DFT results

Within r2SCAN meta-GGA, PtRh4V (Cmmm) is found to have an average atomic basin volume of vanadium from Bader analysis of 8.9 Å3, an average atomic basin volume of rhodium from Bader analysis of 14.4 Å3 and an average atomic basin volume of platinum from Bader analysis of 16.4 Å3.